First-principles data

1. ScRh2PtB (P4/mmm, No. 123), neutral Pt-on-Rh antisite (Pt_Rh), supercell size: 30 atoms: HSE03 density of states within about 0.4 eV of the Fermi energy 0.289 states/eV per atom